First-principles data

1. dissociation of adsorbed CO2 into adsorbed CO and adsorbed O on the Al-terminated (100) surface of RuAl precovered with 11.2 CO per nm², 1.07 nm² surface supercell: rev-vdW-DF2 (remark: this method missed its lab check on clean surfaces' barriers; an adsorbed state may be short-lived; the layer rearranges into a higher form than its reference, and a lower one may exist) transition-state energy relative to the adsorbed reactant 0.96 eV
2. amorphous In-Ga oxide (In:Ga = 2:1), O atom (bonded to 3 In and 1 Ga; 3.10 Å from the defect) at interstitial H (charge -1; as a hydroxyl; nearest metals Ga at 2.4 Å, In at 2.5 Å, In at 2.7 Å, In at 2.9 Å and In at 3.0 Å): r2SCAN (remark: not checked against measurements; a learned potential made the glass; the structure isn't a minimum in HSE06; it may ionize in a larger cell; metals trap two of the electrons, and in HSE06 such forms are almost never as stable as charge +1; without the cell's charged background, about 0.2 eV higher per unit of positive charge; with the core hole its sign may differ) initial-state O 1s core-level shift (CLS) from the mean O binding energy in the defect-free film 0.22 eV, O 1s BE shift (initial state only, same atom, defective minus pristine) 0.01 eV
3. O dangling bond on an O with a single Hf neighbor near the interface of amorphous HfO2 on single-layer MoS2, 1.4 Å into the amorphous HfO2 from interface 1, total charge 0, reaction: O-H + H′2 → O-H′ + HH′: RPBE + transition-state theory with a kT/h prefactor (remark: one path at one site in one model; more than one step, with one saddle converged; not checked against measurements) log10 kf (kf in s⁻¹, ZPE-corrected) at 125 °C -0.6, log10 kf (kf in s⁻¹, ZPE-corrected) at 400 °C 5.1, log10 kr (s⁻¹, ZPE-corrected, T = 125 °C) -0.5, log10 kr (s⁻¹, ZPE-corrected, T = 400 °C) 5.2
4. hydroxylated α-cristobalite SiO2(101) (4.9 OH/nm², single silanols), etch step (*O)ZrF3 + HCl(g) → *OH + ZrClF3(g) (HCl breaking the last Zr-O back bond; once the site has reacted with 2 HF; Zr in place of the reacting Si atom; the site also has a dative bond to *OH), 1.63 nm² supercell: r²SCAN+rVV10 equilibrium length of the product's new O-H bond 0.98 Å
5. adlayer of tmeda on Al-terminated NiAl(100), 1.49 nm² cell, tmeda: tetramethylethylenediamine: rev-vdW-DF2 (remark: not checked against measurements; lies above a mixture of thinner and denser layers in rev-vdW-DF2) average adsorption energy per adsorbate at a coverage of 2.0 nm⁻² (negative if bound) -1.27 eV
6. TiBr4 adsorbed on Al-terminated Al3Ti(110) precovered with 17.1 H per nm², 1.4 nm² cell: optB88-vdW//rev-vdW-DF2 (remark: the same calculation in rev-vdW-DF2 missed its lab check on clean surfaces; the search may have missed a lower arrangement of the layer) adsorption energy ΔE_ads (exothermic negative) -1.45 eV
7. hydroxylated monoclinic HfO2(-111), with 2.3 terminal OH and 2.3 bridging OH per nm², then modified (OH replaced by F: 3.1 per nm²), recoil ejection of F from the surface, kick along the outward normal to the F atom, which has 2 F-Hf bonds to the surface and lies 0.81 Å below the highest atom, 1.31 nm² cell at 0 K, one trajectory after a recoil of 7.957 eV: r²SCAN molecular dynamics potential energy change at 6.11 fs 0.91 eV, potential energy change at 12.77 fs 2.23 eV, potential energy change at 18.91 fs 3.14 eV, potential energy change at 27.07 fs 3.99 eV, potential energy change at 35.97 fs 4.58 eV, potential energy change at 44.97 fs 4.92 eV
8. bare (-111) surface of monoclinic ZrO2, C atom (bonded to O and Co; one of 5 alike) of intact adsorbed dicobalt hexacarbonyl tert-butylacetylene, coverage = 0.75/nm2: HSE06 ΔSCF on r²SCAN+rVV10 geometries (remark: its lab check passed, but had no case like this; at best metastable, as a reacted form is lower; less sure, as electrons probably drifted into a level that the hole pulls down) C 1s binding energy (referenced to the vacuum level of the adsorbate-free surface, calibrated to one measured line) 292.38 eV